First-principles data

VCrPd14 (P4/mmm, No. 123) by HSE12s (remark: doubtful: the run may have ended in a false, metastable or unconverged electronic or spin state) → density of states within about 0.4 eV of the Fermi level 0.589 states/eV per atom, spin polarisation near the Fermi level 59.88 %, largest spin moment on one atom 3.679 μB
Y2Co3Ge (R-3m, No. 166) by HSE06 hybrid DFT → density of states within about 0.4 eV of the Fermi level 0.496 states/eV per atom
Ta3Ru4Al (R-3m, No. 166), substitutional Mn impurity at the Ta site (Mn_Ta) (8-fold site), substitution level 1/12 by HISS → density of states within about 0.4 eV of the Fermi level 0.281 states/eV per atom, largest spin moment on one atom 4.393 μB
Ca3Zn (Cmcm, No. 63), neutral vacant Ca site (Va_Ca) (6-fold site), supercell of 24 atoms by AM05 → density of states within about 0.4 eV of the Fermi level 1.087 states/eV per atom
La2RhSe (R-3m), S substituting for Se, 1 in 7 by HSE06 hybrid DFT → density of states within about 0.4 eV of the Fermi level 0.468 states/eV per atom
Ti2W2C3 (R3m, No. 160), neutral vacant C site (Va_C) (next to 6 Ti), supercell of 28 atoms by GGA-PBEsol (remark: doubtful: the average over energy may be far from the value at the Fermi level itself, and can even change the other way) → density of states within about 0.4 eV of the Fermi level 0.500 states/eV per atom
TiRu3RhAl3 (P4mm, No. 99), substitutional Mn impurity at the Ti site (Mn_Ti), substitution level 1/4 by GGA-PBEsol → density of states within about 0.4 eV of the Fermi level 0.600 states/eV per atom, spin polarisation near the Fermi level 10.74 %, net spin moment of the cell 2.888 μB, largest spin moment on one atom 2.899 μB
Rh2AgSi (P4/mmm, No. 123), substitutional Ge impurity at the Si site (Ge_Si), substitution level 1/8 by SOGGA11 → density of states within about 0.4 eV of the Fermi level 0.490 states/eV per atom
Y4SiSeS2 (P2/m, No. 10), substitutional Lu impurity at the Y site (Lu_Y) (next to 3 S, 1 Se and 2 Si), substitution level 1/16 by HSE06 hybrid DFT → density of states within about 0.4 eV of the Fermi level 0.274 states/eV per atom
BaInBi4 (F-43m), Mg substituting for In, 1 in 4 by GGA-PBEsol (remark: doubtful) → density of states within about 0.4 eV of the Fermi level 0.583 states/eV per atom
MoNiCuAl (P4mm) by GGA-PBEsol → density of states within about 0.4 eV of the Fermi level 0.551 states/eV per atom
Co2ZrSi2 (I4/mmm, No. 139), substitutional Ir impurity at the Co site (Ir_Co), 25% Ir doping by rev-vdW-DF2 → density of states within about 0.4 eV of the Fermi level 0.541 states/eV per atom
Ti3IrO (Cmcm), (110) surface, 5.7 Å film by GGA-PBEsol → density of states within about 0.4 eV of the Fermi level 0.712 states/eV per atom
CaAgZnSi2 (I-4m2, No. 119) by HSE06 hybrid DFT → density of states within about 0.4 eV of the Fermi level 0.160 states/eV per atom
Ti5Zn2Ga5 (C2/m, No. 12), substitutional Ta impurity at the Ti site (Ta_Ti) (next to 6 Ga, 2 Ti and 4 Zn), 10% Ta doping by HSE06 hybrid DFT → density of states within about 0.4 eV of the Fermi level 0.386 states/eV per atom
NbRuCo4 (F-43m, No. 216), substitutional Ta impurity at the Nb site (Ta_Nb), substitution level 1/4 by rVV10 → density of states within about 0.4 eV of the Fermi level 1.379 states/eV per atom, spin polarisation near the Fermi level -36.68 %, net spin moment of the cell 22.38 μB, largest spin moment on one atom 1.301 μB
Sc5Si2Sb (Fmmm, No. 69), substitutional Nb impurity at the Sc site (Nb_Sc) (9-fold site), substitution level 1/20 by r2SCAN+D3(BJ)-ATM → density of states within about 0.4 eV of the Fermi level 1.062 states/eV per atom
Cu6Zn (R-3), Li substituting for Zn, 1 in 4 by GGA-PBEsol → density of states within about 0.4 eV of the Fermi level 0.303 states/eV per atom
La2Rh3ZnSi4 (P-4m2, No. 115) by r2SCAN+rVV10 → density of states within about 0.4 eV of the Fermi level 0.586 states/eV per atom
HfZrC (P3m1, No. 156), neutral vacant Zr site (Va_Zr), supercell of 27 atoms by DFT-LDA → density of states within about 0.4 eV of the Fermi level 0.794 states/eV per atom
HfTaNb6 (Amm2, No. 38), substitutional Mn impurity at the Ta site (Mn_Ta), 25% Mn doping by HSE06 hybrid DFT → density of states within about 0.4 eV of the Fermi level 0.983 states/eV per atom
LaAl (Cmcm, No. 63), substitutional Cd impurity at the Al site (Cd_Al) (10-fold site), substitution level 1/16 by HSE06 hybrid DFT → density of states within about 0.4 eV of the Fermi level 0.480 states/eV per atom
CuAg3Pb2Te6 (P1, No. 1) by AM05 → density of states within about 0.4 eV of the Fermi level 0.501 states/eV per atom
Mo2Ru2CN (Pm), neutral Ru-on-Mo antisite (next to 2 C and 1 N), 36-atom cell by HSE06 hybrid DFT → density of states within about 0.4 eV of the Fermi level 0.419 states/eV per atom
TaV2W3 (P4/mmm, No. 123), substitutional Nb impurity at the W site (Nb_W) (next to 8 V and 6 W), substitution level 1/12 by HISS → density of states within about 0.4 eV of the Fermi level 0.735 states/eV per atom
HfNbTi2O8 (Pmm2, No. 25) by DFT-LDA → density of states within about 0.4 eV of the Fermi level 0.436 states/eV per atom
RuN2 (Pnnm), Cl substituting for N, 1 in 16 by r2SCAN meta-GGA → density of states within about 0.4 eV of the Fermi level 0.397 states/eV per atom
AuAs2F12 (P-1, No. 2), substitutional O impurity at the F site (O_F) (site 5 of 6), substitution level 1/24 by HSE06+D3(BJ) → density of states within about 0.4 eV of the Fermi level 0.093 states/eV per atom
Mo4Pd3Pt5 (C2) by rMS-RPBEl → density of states within about 0.4 eV of the Fermi level 0.606 states/eV per atom
V2CuGa (P2_1/m, No. 11) by r2SCAN meta-GGA → density of states within about 0.4 eV of the Fermi level 0.620 states/eV per atom
Sr2MgRh4Ge3 (P-4m2), neutral Ge-on-Rh antisite (site 2 of 3), 30-atom cell by r2SCAN meta-GGA → density of states within about 0.4 eV of the Fermi level 0.438 states/eV per atom
Hf3ZrTiN5 (R3m, No. 160), substitutional As impurity at the N site (As_N) (site 2 of 5), substitution level 1/20 by r2SCAN meta-GGA → density of states within about 0.4 eV of the Fermi level 0.324 states/eV per atom